Relaxed structures from a DFT study of B on Se's site in MgZnSe2 (P-4m2)

They can include metastable forms and reference structures, such as a clean host or a free molecule. Learned potentials proposed many of the starting structures, and made any amorphous part.

A periodic cell (BMg12Se23Zn12, charge -3), relaxed in DD-RSH-CAM with forces of up to 0.13 eV/Å left:
48
Lattice="-4.0806 -8.1612 -5.8158 4.0806 -8.1612 5.8158 -8.1612 4.0806 5.8158" pbc="T T T"
Zn -5.697 -6.103 -3.28
Zn -2.476 -6.118 -3.253
Zn -2.07 -10.161 -2.869
Se -2.01 -12.21 -1.505
Se -6.131 -8.158 -1.49
Se -2.006 -8.129 -1.5
Se -6.163 -4.086 -1.492
Se -2.016 -4.103 -1.507
Mg -4.064 -8.181 -0.055
Mg -4.081 -4.06 -0.08
Mg -4.022 -12.279 0.031
Mg -8.135 -8.163 0.007
Mg -0.005 -8.177 -0.007
Mg -0.023 -4.065 -0.002
Mg -8.19 -4.022 -0.001
Mg -0.012 -16.064 0.207
Mg -0.004 -12.493 0.205
B 0.005 -14.278 1.386
Se -4.086 -10.202 1.516
Se -0.01 -10.19 1.487
Se -8.17 -6.102 1.499
Se -4.06 -6.109 1.468
Se 0.024 -6.123 1.507
Se -4.039 -2.052 1.506
Se 0.017 -2.046 1.487
Se -8.155 -2.035 1.557
Zn -2.015 -10.24 2.933
Zn 1.98 -10.233 2.949
Zn -6.106 -6.135 2.883
Zn -2.029 -6.128 2.901
Zn -6.106 -2.03 2.869
Zn -1.981 -2.004 2.933
Zn -6.118 -10.218 2.971
Zn 2.04 -6.125 2.995
Se -6.168 -12.281 4.319
Se -2.046 -8.154 4.327
Se 2.055 -8.194 4.321
Se -6.147 -8.131 4.302
Se -6.091 -4.08 4.306
Se -2.018 -4.09 4.328
Se -6.116 -0.009 4.327
Mg -4.121 -8.21 5.83
Mg 0.031 -8.133 5.833
Mg -4.064 -4.092 5.837
Se -4.117 -6.141 7.322
Se -4.09 -2.045 7.348
Se -0.012 -6.131 7.353
Zn -2.041 -6.116 8.708

A periodic cell (BMg12Se23Zn12, charge +1, net moment 2 μB), relaxed in DD-RSH-CAM with forces of up to 0.21 eV/Å left:
48
Lattice="-4.0806 -8.1612 -5.8158 4.0806 -8.1612 5.8158 -8.1612 4.0806 5.8158" pbc="T T T"
Se -4.124 -9.3 -4.017
B -4.1 -7.243 -3.896
Zn -2.316 -6.298 -3.022
Zn -5.855 -6.271 -2.938
Zn -1.999 -10.011 -2.768
Se -2.181 -4.145 -1.676
Se -2.093 -12.205 -1.57
Se -6.066 -4.167 -1.571
Se -6.223 -8.114 -1.306
Se -1.979 -8.078 -1.295
Mg -4.073 -12.258 0.022
Mg -8.098 -4.084 -0.03
Mg -4.094 -4.079 0.004
Mg 0.085 -8.153 0.12
Mg -4.102 -8.146 0.068
Se 0.017 -10.268 1.52
Se -4.029 -10.214 1.498
Se -4.12 -6.091 1.543
Se -0.029 -6.027 1.517
Se -8.273 -2.071 1.513
Se -4.098 -2.031 1.496
Se -8.217 -6.06 1.564
Zn -6.072 -10.198 2.835
Zn -2.031 -10.24 2.942
Zn -6.153 -6.098 2.936
Zn -2.093 -6.102 2.924
Zn -6.174 -2.059 2.855
Zn -2.18 -1.893 3.038
Se -6.006 -12.251 4.201
Se 1.975 -8.168 4.178
Se -6.102 -8.197 4.302
Se -2.027 -8.167 4.293
Se -6.123 -4.053 4.33
Se -1.984 -4.027 4.268
Se -6.116 0.024 4.253
Mg -8.256 -0.363 5.419
Mg -8.188 -7.98 5.621
Mg -4.056 -8.21 5.819
Mg 0.012 -8.158 5.8
Mg -4.036 -4.059 5.759
Mg -4.205 0.045 5.928
Se -3.998 -6.119 7.252
Se 0.175 -6.144 7.306
Se -4.073 -2.053 7.317
Zn -6.034 -6.152 8.63
Zn -1.929 -6.125 8.612
Zn -6.117 -2.008 8.659
Mg -4.057 -3.901 11.249

A periodic cell (BMg12Se23Zn12, net moment 3 μB), relaxed in DD-RSH-CAM with forces of up to 0.10 eV/Å left:
48
Lattice="-4.0806 -8.1612 -5.8158 4.0806 -8.1612 5.8158 -8.1612 4.0806 5.8158" pbc="T T T"
Zn -5.993 -6.118 -3.008
Zn -2.193 -6.124 -3.009
Zn -2.054 -10.217 -2.91
Se -6.115 -8.143 -1.558
Se -2.021 -12.249 -1.483
Se -2.08 -8.148 -1.549
Se -6.113 -4.098 -1.549
Se -2.076 -4.098 -1.55
Mg -4.101 -8.168 -0.015
Mg -0.038 -8.162 -0.025
Mg -8.159 -4.093 -0.03
Mg -4.097 -4.083 -0.01
Mg -0.03 -4.076 -0.032
Mg -0.001 -16.224 0.083
Mg -0.01 -12.337 0.09
Se -4.094 -10.2 1.506
Se 0.003 -10.212 1.496
Se -8.179 -6.13 1.492
Se -4.107 -6.129 1.501
Se -0.008 -6.117 1.492
Se -8.228 -2.052 1.485
Se -4.116 -2.039 1.493
Se -0.016 -2.026 1.488
B -0.012 -14.282 1.56
Zn -6.136 -10.195 2.91
Zn -2.039 -10.195 2.899
Zn -6.152 -6.136 2.912
Zn -2.055 -6.121 2.89
Zn 2.034 -6.115 2.905
Zn -6.174 -2.045 2.887
Zn -2.062 -2.043 2.888
Se -6.152 -12.228 4.325
Se -6.162 -8.17 4.337
Se -2.052 -8.156 4.305
Se 2.062 -8.144 4.334
Se -6.149 -4.082 4.298
Se -2.054 -4.08 4.297
Se -6.14 -0.001 4.288
Mg -4.097 -8.159 5.813
Mg -0.006 -8.149 5.81
Mg -4.1 -4.072 5.802
Mg -0.01 -4.078 5.805
Mg -4.081 0.006 5.776
Se -4.075 -6.109 7.317
Se 0.032 -6.11 7.321
Se -4.09 -2.026 7.304
Zn -6.114 -6.102 8.731
Zn -2.031 -6.105 8.725

A periodic cell (BMg12Se23Zn12, net moment 3 μB), relaxed in HSE06 with forces of up to 0.11 eV/Å left:
48
Lattice="-4.0806 -8.1612 -5.8158 4.0806 -8.1612 5.8158 -8.1612 4.0806 5.8158" pbc="T T T"
Zn -5.994 -6.119 -3.008
Zn -2.192 -6.123 -3.008
Zn -2.055 -10.218 -2.91
Se -6.115 -8.143 -1.57
Se -2.08 -8.148 -1.562
Se -6.113 -4.098 -1.563
Se -2.077 -4.097 -1.561
Se -2.022 -12.249 -1.494
Mg -4.101 -8.169 -0.015
Mg -0.038 -8.162 -0.025
Mg -8.157 -4.094 -0.03
Mg -4.098 -4.082 -0.01
Mg -0.029 -4.077 -0.032
Mg -0.002 -16.223 0.083
Mg -0.009 -12.338 0.09
Se -4.093 -10.2 1.519
Se 0.002 -10.213 1.507
Se -8.179 -6.13 1.506
Se -4.107 -6.13 1.512
Se -0.008 -6.116 1.506
Se -8.229 -2.052 1.496
Se -4.115 -2.039 1.506
Se -0.017 -2.027 1.499
B -0.012 -14.282 1.575
Zn -6.136 -10.196 2.909
Zn -2.039 -10.195 2.899
Zn 2.046 -10.183 2.915
Zn -6.15 -6.136 2.912
Zn -2.056 -6.122 2.889
Zn 2.035 -6.114 2.905
Zn -6.174 -2.046 2.886
Zn -2.061 -2.042 2.889
Se -6.152 -12.228 4.314
Se -6.162 -8.17 4.323
Se -2.053 -8.156 4.294
Se 2.062 -8.145 4.321
Se -6.149 -4.082 4.287
Se -2.053 -4.081 4.283
Se -6.139 -0.002 4.274
Mg -4.097 -8.158 5.813
Mg -0.006 -8.15 5.81
Mg -4.099 -4.072 5.802
Mg -0.011 -4.077 5.805
Mg -4.081 0.007 5.776
Se -4.074 -6.108 7.331
Se 0.032 -6.11 7.332
Se -4.09 -2.027 7.316
Zn -2.03 -6.105 8.725

A periodic cell (BMg12Se23Zn12, charge +2, atomic moments summing to 0.5 μB), relaxed in r2SCAN+rVV10 with forces of up to 0.11 eV/Å left:
48
Lattice="-4.0806 -8.1612 -5.8158 4.0806 -8.1612 5.8158 -8.1612 4.0806 5.8158" pbc="T T T"
Zn -6.384 -6.1 -2.481
Se -1.963 -12.501 -1.486
Se -2.041 -4.108 -1.5
Se -6.091 -8.194 -1.437
Se -2.06 -8.244 -1.423
Se -6.117 -4.02 -1.413
Mg -0.202 -15.89 -0.051
Mg -4.053 -12.147 -0.064
Mg 0.039 -8.203 0.066
Mg -4.09 -8.144 0.136
Mg -8.186 -4.161 0.096
Mg -4.054 -4.106 0.1
Mg 0.014 -3.949 0.074
B -1.52 -13.881 0.243
Se -0.023 -10.294 1.503
Se -0.015 -6.084 1.467
Se -8.131 -2.07 1.534
Se 0.007 -1.797 1.488
Se -4.076 -10.237 1.567
Se -8.144 -6.196 1.607
Se -4.077 -6.115 1.616
Se -4.049 -2.019 1.563
Zn -10.213 -6.053 2.841
Zn -6.135 -10.205 2.896
Zn -2.032 -10.202 2.901
Zn -1.988 -6.117 2.917
Zn -6.081 -2.058 2.914
Zn -1.992 -2.024 2.895
Zn -6.102 -6.124 3.002
Zn -9.682 -2.114 3.33
Se 2.065 -8.373 4.114
Se -6.07 -8.204 4.326
Se -1.977 -8.171 4.275
Se -6.124 -4.063 4.326
Se -1.996 -4.063 4.268
Se -6.111 0.017 4.303
Se -6.164 -12.167 4.402
Mg 0.107 -8.304 5.69
Mg -3.996 -8.218 5.778
Mg -4.04 -4.062 5.776
Mg -8.017 -8.28 5.916
Mg -4.091 -0.041 5.872
Se 0.765 -6.141 6.979
Se -4.047 -6.156 7.251
Se -4.073 -2.086 7.346
Zn -6.116 -6.269 8.579
Zn -6.162 -2.227 8.635
Zn -2.553 -6.054 9.094
